Calculated properties

An O atom (bonded to 1 In, 1 Ga and 1 Zn at 1.81 to 2.08 Å) in low-density amorphous InGaZnO4 (4.75 g/cm³) (quenched sample no. 1, free of defects) was studied in HSE06 on r2SCAN geometries (remark: such values missed their lab check; a learned potential made the glass), where its quadrupole coupling C_Q of ¹⁷O equals -4.42 MHz.